hexagonal delafossite YCuO2, substitutional In on the Cu site, 1/8 substitution
functional: SevenNet-l3i5 (machine-learned potential)
energy of substitution: 0.30 eV

alpha-tungsten carbide, substitutional Ti on the W site, 1/18 substitution
functional: r2SCAN
energy of substitution: 0.15 eV